First-principles data

Calculations on Ga on a lattice site neighboring a C interstitial defect in diamond cubic Si [Fd-3m] (spin-polarized, total moment 1 μB at charge state 0 and 0 μB at charge state -1, not the lowest-energy structure but a metastable one at charge state -1) with HISS (remark: this method missed its lab check) yield a (-1/0) defect level above the top of the valence band of 1.34 eV and a (-1/0) defect level below the bottom of the conduction band of 0.08 eV.